Calculated properties

The reaction Ga(OCH3)* + F* + Si(CH3)3(OCH3)(g) → Ga(OCH3)2* + SiF(CH3)3(g) at a top Ga atom (originally bonded to 6 F) on hexacoordinate site on the (01-12) face of GaF3 (2.01 nm² cell) was studied in HSE06-D3(BJ)//r2SCAN+rVV10 (remark: not checked against measurements; a state may be metastable), where its ligand uptake energy (negative = exothermic) equals -0.54 eV. The reaction ZrI2* + F* + HI(g) → ZrI3* + HF(g) at a top Zr atom (originally bonded to 6 F) on β-ZrF4(-111) surface (1.80 nm² cell) was studied in RPBE//r2SCAN+rVV10 (remark: not checked against measurements), where its ligand uptake energy (negative = exothermic) equals 0.81 eV. The reaction Hf* + F* + C2H6(g) → Hf(C2H5)* + HF(g) at a top Hf atom (originally bonded to 6 F) on HfF4(-111) surface (1.78 nm² cell) was studied in rev-vdW-DF2//r2SCAN+rVV10 (remark: not checked against measurements), where its ligand uptake energy (negative = exothermic) equals 2.35 eV. Within rev-vdW-DF2//r2SCAN+rVV10, the reaction Sn(NH2)* + F* + NH3(g) → Sn(NH2)2* + HF(g) at a top Sn atom (originally bonded to 6 F) on SnF4(001) surface (1.65 nm² cell) (remark: not checked against measurements) is found to have a ligand uptake energy (negative = exothermic) of -0.20 eV. Within HSE06-D3(BJ)//r2SCAN+rVV10, the reaction Zr(NMe2)3* + F* + Ga(NMe2)3(g) → Zr(NMe2)4* + GaF(NMe2)2(g) at a top Zr atom (originally bonded to 6 F; already out on the surface, 6.4 Å from its lattice site) on m-ZrO2(-111) fluorinated to 18.0 F per nm² (in a rebuilt form of the surface, 1.33 nm² cell) (remark: not checked against measurements; includes a rearrangement of the surface; the surface has many rebuilt forms, and lower ones may exist; the surface is metastable, as it has a lower form) is found to have a ligand uptake energy (negative = exothermic) of 0.13 eV. The reaction Ni(OCH3)* + F* + CH3OH(g) → Ni(OCH3)2* + HF(g) at a top Ni atom (originally bonded to 5 F) on NiF2(110) (1.20 nm² cell) was studied in r2SCAN+rVV10 (remark: not checked against measurements), where its ligand uptake energy (negative = exothermic) equals 0.16 eV. Within ωB97M-V//r2SCAN+rVV10, the reaction GaCl3* + CO(g) → GaCl3(CO)* at a top Ga atom (originally bonded to 3 O) on clean (010)-oriented β-Ga2O3 slab (1.37 nm² cell) (remark: not checked against measurements; a state may be metastable; the surface is metastable, as it has a lower form) is found to have a ligand uptake energy (negative = exothermic) of 0.23 eV. Within ωB97M-V//r2SCAN+rVV10, the reaction Hf(OiPr)3* + Cl* + iPrOH(g) → Hf(OiPr)4* + HCl(g) at a top Hf atom (originally bonded to 4 O and 3 Cl) on chlorinated m-HfO2(-111) with 9.2 Cl/nm² (1.31 nm² cell) (remark: not checked against measurements; a state may be metastable; includes the strain of a crowded layer; may include a rearrangement of the surface) is found to have a ligand uptake energy (negative = exothermic) of 0.64 eV. Within rev-vdW-DF2//r2SCAN+rVV10, the reaction HfH2* + F* + SiH4(g) → HfH3* + SiH3F(g) at the added Hf atom (originally bonded to 6 F) on HfF4(100) surface with one added formula unit of HfF4 (1.52 nm² cell) (remark: not checked against measurements) is found to have a ligand uptake energy (negative = exothermic) of 0.83 eV. Within HSE06-D3(BJ)//r2SCAN+rVV10, the reaction Cu* + Cl* + iPrOH(g) → Cu(OiPr)* + HCl(g) at a top Cu atom (originally bonded to 4 Cl) on CuCl2(001) surface (1.67 nm² cell) (remark: not checked against measurements; a lower magnetic state may exist) is found to have a ligand uptake energy (negative = exothermic) of 0.68 eV. The reaction In* + DME(g) → In(DME)* (DME = 1,2-dimethoxyethane) at a top In atom (originally bonded to 6 F) on InF3(01-12) surface (1.17 nm² cell) was studied in HSE06-D3(BJ)//r2SCAN+rVV10 (remark: not checked against measurements), where its ligand uptake energy (negative = exothermic) equals -1.11 eV. The reaction Al(OH)* + F* + H2O(g) → Al(OH)2* + HF(g) at a top Al atom (originally bonded to 6 F) on 6-coordinate surface site on α-AlF3(01-12) (1.92 nm² cell) was studied in rev-vdW-DF2//r2SCAN+rVV10 (remark: not checked against measurements), where its ligand uptake energy (negative = exothermic) equals 0.11 eV. The reaction YCl3(NH3)* + NH3(g) → YCl3(NH3)2* at a top Y atom (originally bonded to 5 O) on clean Y2O3(111) slab with the bixbyite structure (1.94 nm² cell) was studied in RPBE//r2SCAN+rVV10 (remark: not checked against measurements; a state may be metastable), where its ligand uptake energy (negative = exothermic) equals 0.04 eV. Within r2SCAN+rVV10, the reaction Ga* + F* + SiI4(g) → GaI* + SiFI3(g) at a top Ga atom (originally bonded to 3 N and 3 F) on GaN(0001), with three F for every four top Ga atoms (1.40 nm² cell) (remark: not checked against measurements; the polar slab has an unscreened field) is found to have a ligand uptake energy (negative = exothermic) of -1.44 eV. Within r2SCAN+rVV10, the reaction In(OCH3)* + CH3OH(g) → In(OCH3)2* + H* (on O) at a top In atom (originally bonded to 5 O) on bare bixbyite In2O3(111) (1.78 nm² cell) (remark: not checked against measurements; a state may be metastable) is found to have a ligand uptake energy (negative = exothermic) of -0.93 eV. The reaction Co* + N2H4(g) → Co(N2H4)* at a top Co atom (originally bonded to 5 Cl) on CoCl2(10-14) surface (1.49 nm² cell) was studied in ωB97M-V//r2SCAN+rVV10 (remark: not checked against measurements), where its ligand uptake energy (negative = exothermic) equals -1.20 eV. The reaction Ca(NMe2)* + F* + Ga(NMe2)3(g) → Ca(NMe2)2* + GaF(NMe2)2(g) at a top Ca atom (originally bonded to 7 F) on CaF2(111) surface (1.52 nm² cell) was studied in RPBE//r2SCAN+rVV10 (remark: not checked against measurements; a state may be metastable), where its ligand uptake energy (negative = exothermic) equals 1.84 eV. The reaction Zn* + en(g) → Zn(en)* (en = ethylenediamine) at a top Zn atom (originally bonded to 5 F) on ZnF2(110) surface (1.65 nm² cell) was studied in HSE06-D3(BJ)//r2SCAN+rVV10 (remark: not checked against measurements), where its ligand uptake energy (negative = exothermic) equals -2.87 eV. The reaction Y(acac)* + F* + Sn(acac)2(g) → Y(acac)2* + SnF(acac)(g) at the added Y atom (originally bonded to 6 F) on YF3(010) surface with one added formula unit of YF3 (1.66 nm² cell) was studied in RPBE//r2SCAN+rVV10 (remark: not checked against measurements), where its ligand uptake energy (negative = exothermic) equals 0.82 eV. Within r2SCAN+rVV10, the reaction Mg(CF3COO)* + F* + CF3COOH(g) → Mg(CF3COO)2* + HF(g) at a top Mg atom (originally bonded to 5 F) on MgF2(110) surface (1.58 nm² cell) (remark: not checked against measurements; a state may be metastable) is found to have a ligand uptake energy (negative = exothermic) of 0.21 eV. The reaction Ba* + pyridine(g) → Ba(py)* (py = pyridine) at a top Ba atom (originally bonded to 7 F) on BaF2(111) surface (1.48 nm² cell) was studied in RPBE//r2SCAN+rVV10 (remark: not checked against measurements), where its ligand uptake energy (negative = exothermic) equals 0.11 eV. The reaction HfI2* + F* + HI(g) → HfI3* + HF(g) at a top Hf atom (originally bonded to 6 F) on amorphous-phase HfOF2 (1.39 nm² cell) was studied in r2SCAN+rVV10 (remark: not checked against measurements; a state may be metastable; one site of one small amorphous model), where its ligand uptake energy (negative = exothermic) equals 0.59 eV. Within rev-vdW-DF2//r2SCAN+rVV10, the reaction Si(CH3COO)2* + CH3COOH(g) → Si(CH3COO)3* + H* (on O) at a top Si atom (originally bonded to 4 O) on amorphous SiO2 with 1.4 free OH per nm² (1.45 nm² cell) (remark: not checked against measurements; a state may be metastable; another Si also takes a fifth neighbour, which the equation doesn't show; one patch of a glass that a learned potential made; the site is in a strained three-membered ring; the surface is metastable, as it has a lower form) is found to have a ligand uptake energy (negative = exothermic) of -0.81 eV. Within RPBE//r2SCAN+rVV10, the reaction AlCl3* + DME(g) → AlCl3(DME)* (DME = 1,2-dimethoxyethane) at a top Al atom (originally bonded to 3 O) on clean α-Al2O3(0001) (1.37 nm² cell) (remark: not checked against measurements; a state may be metastable) is found to have a ligand uptake energy (negative = exothermic) of 1.93 eV.